DFT results

Crystal, Space group, System, Functional, Lattice parameter along the a axis [Å], Lattice parameter c [Å], Mean distance between the dopant and its 6 nearest neighbours [Å], Lattice volume change on a per-atom basis [%]
InSbSTe₂, "R3m, no. 160", "As_Te (6-fold site), site fraction 1/14", PBE+D3(BJ), 4.201, 27.15, 2.914, -1.416